Computed values

| formula | space group | theory | elastic modulus C44 [GPa] | polycrystalline Poisson's ratio ν (Hill average) |
|---|---|---|---|---|
| Sn3GeS2Se6 | #156 | MACE-MPA-0+D3(BJ) (machine-learned potential) | 8.08 | 0.266 |